First-principles data

Within GLLB-SC, a two-dimensional (2D) nanosheet of Sn2TiS6 (No. 12) (1L nanosheet) is found to have a hole mass (harmonic mean over directions) of 0.378 m_e.
Within PBE, Ti6ZrHfO16 (No. 1) (remark: doubtful) is found to have a hole mass (harmonic mean over directions) of 3.028 m_e.
A two-dimensional (2D) nanosheet of PtSnSe4 was studied in PBEsol, where its hole mass (harmonic mean over directions) equals 0.428 m_e.
A-type Lu2O3 was studied in vdW-DF-C09, where its hole mass (harmonic mean over directions) equals 0.849 m_e.
Within PBE+D3(BJ), CrMoO5S (No. 6) (remark: doubtful) is found to have a hole mass (harmonic mean over directions) of 2.221 m_e.
Within PBEsol, InScGeSiO7 (No. 1) (remark: doubtful) is found to have a hole mass (harmonic mean over directions) of 2.003 m_e.
Ga3Sc2Y2N7 (No. 44) was studied in PBEsol, where its hole mass (harmonic mean over directions) equals 0.436 m_e and its highest zone-centre vibration of the computed cell equals 655.9 cm⁻¹.
SnGe7SSe5Te2 (No. 6) was studied in rev-vdW-DF2, where its hole mass (harmonic mean over directions) equals 0.347 m_e and its energy of mixing from Ge8SSe5Te2 and Sn8SSe5Te2 in the Pm structure equals 1.336 meV/atom.
Sb2S3 (No. 12) was studied in rev-vdW-DF2, where its hole mass (harmonic mean over directions) equals 3.431 m_e.
Al5P4As (No. 160) was studied in LDA, where its hole mass (harmonic mean over directions) equals 0.387 m_e.
Within LDA, SnGe3O8 (No. 12) is found to have a hole mass (harmonic mean over directions) of 1.355 m_e.
Within PBEsol, Sn2ZnCdO6 (No. 146) is found to have a hole mass (harmonic mean over directions) of 2.465 m_e.